Calculated properties

1. amorphous In-Ga oxide (In:Ga = 2:1), In atom (bonded to 6 O; 2.48 Å from the defect) at an O vacancy (charge +2; the missing O was bonded to 2 In and 1 Ga; nearest metals Ga at 2.0 Å, In at 2.3 Å, In at 2.5 Å, Ga at 2.7 Å and In at 3.0 Å): r²SCAN (remark: not checked against measurements; a learned potential made the glass; without the cell's charged background, about 0.2 eV higher per unit of positive charge; with the core hole its sign may differ) initial-state chemical shift of the In 1s binding energy from its mean in the defect-free film 0.14 eV, initial-state ΔBE(In 1s) vs. the same atom without the defect 0.45 eV